Q: What does r²SCAN+rVV10 give for an iron substitutional on silver (Fe$_\text{Ag}$) in chalcopyrite silver gallium telluride (1/8 substitution)?
A: The substitution energy is 0.84 eV.